First-principles data

| Crystal | System | Method | Remark | Relative enthalpy ΔH at 298 K (isolated reactants taken as zero) [kJ mol⁻¹] |
|---|---|---|---|---|
| the reactant complex of the gas-phase protolysis MoOCl3 + CH3OH → MoO(CH3O)Cl2 + HCl | doublet | PW6B95-D3(BJ)//ωB97X-D3(BJ) | not checked against measurements | -92.8 |
| pre-reaction complex of the gas-phase reaction HfI₄ + Si(O)(OSiH₃)₂ → Hf(OSiI(OSiH₃)₂)I3 | singlet; second reactant: a molecular model of a silanone, which is an Si=O; surface modeled: silica | PBE0-D3(BJ)//ωB97X-D3(BJ) | not checked against measurements | -96.6 |